HSE06 run on AlN (aluminium nitride), Zr-for-Al substitution, charge -1, spin 1, about C3v symmetry, nucleus: Al with 4 N at 1.89 to 1.92 Å, 4.58 Å from the atom with the most spin (remark: the isotropic part lacks core polarization) finished: aluminum-27 A-tensor principal value closest to zero = -2.46 MHz, ²⁷Al principal hyperfine constant A_ii (middle in magnitude) = -2.46 MHz, largest-magnitude principal value of the ²⁷Al hyperfine tensor = -3.01 MHz
HSE06 run on α-aluminium oxide in R3̄c, F–Hf complex (F_O–Hf_Al), charge +1, spin 1/2, about C1 symmetry, nucleus: Al with 5 O at 1.77 to 2.03 Å, 2.8 Å from the atom with the most spin (remark: the isotropic part lacks core polarization) finished: aluminum-27 A-tensor principal value closest to zero = 137 MHz, ²⁷Al principal hyperfine constant A_ii (middle in magnitude) = 137 MHz, largest-magnitude principal value of the ²⁷Al hyperfine tensor = 179 MHz